| Crystal | Space group | Case | Method | Remark | Result |
|---|---|---|---|---|---|
| orthorhombic Zr2AuAg | Cmmm, No. 65 | - | HSE06 | doubtful: it relaxed to a cell whose proportions differ from the given one's by over 8% | transverse elastic wave velocity in the polycrystal 2.027 km/s; Debye temperature from elastic wave velocities 251.0 K |
| tetragonal Ba4CoCuAg2N2 | I4/mmm, No. 139 | - | SevenNet-l3i5 (machine-learned potential) | - | GH 19.75 GPa; VRH Young's modulus 50.96 GPa; elastic constant C11 71.42 GPa; elastic constant C12 31.95 GPa; elastic constant C13 19.68 GPa; elastic constant C33 78.99 GPa |
| triclinic Al4Se3SH4 | P1, No. 1 | - | r2SCAN+D3(BJ) | doubtful | conduction-band effective mass 0.82 m0 |
| monoclinic GaScIn2N4 | Cm, No. 8 | +1% (100) biaxial strain | HSE06 | - | wavenumber of the lowest-lying optical phonon at the Brillouin zone centre (negative if imaginary) 77.42 cm-1 |
| rhombohedral MgHgS2 | R-3m, No. 166 | +0.5% (0001) biaxial strain | PET-OMAD-S+D3(BJ) (machine-learned potential) | - | energy relative to the unstrained structure 0.284 meV/atom; mean in-plane stress σ∥ (positive = tensile) 0.386 GPa |
| monoclinic HgTl2PbCl4 | C2/m, No. 12 | - | HSE06 | - | conduction-band effective mass 0.41 m0 |
| Sn5S2Te3 | Cm | - | r2SCAN | - | mean distance between the Sn site and its first-shell neighbors 3.088 Å |
| VZn3 | Cmcm | - | PBEsol | - | N(E) within ~0.2 eV of EF 0.590 states/eV per atom; spin polarization near the Fermi level -18.12 %; maximum site-projected spin moment 0.615 μ_B; energy relative to the Pm-3m phase 110.0 meV/atom |
| trigonal BaMoBiO6 | P312, No. 149 | - | HSE06 | - | ΔHf -1.80 eV per atom |
| tetragonal Ba3Ti2S6 | I4/mmm, No. 139 | +1% (001) biaxial strain | HSE06 | - | maximum site-projected spin moment 0.834 μ_B |
| SrCaYAgSe4 | P2/m | - | MS0 | - | hole conductivity effective mass (directional harmonic mean) 0.609 m0; excess enthalpy over a mechanical mixture of P2/m Ca2YAgSe4 and P2/m Sr2YAgSe4 -12.07 meV/atom |
| orthorhombic Cs2HfSe3 | Cmcm, No. 63 | - | HSE06 | without LO-TO splitting | top zone-centre optical mode 259 cm-1 |
| tetragonal Mg5S3Se2 | I-4m2, No. 119 | - | LDA | - | conduction-band effective mass 0.22 m0 |
| orthorhombic In3Al2P4Sb | Imm2, No. 44 | - | HSE06 | - | calculated minimum direct band gap 1.215 eV |
| tetragonal CeFeGe3 | I4mm, No. 107 | pressurized to 2.5 GPa | r2SCAN | - | volume per atom 17.6 Å³/atom |
| orthorhombic CdB2O4 | Cccm, No. 66 | - | LDA | - | calculated minimum direct band gap 3.107 eV |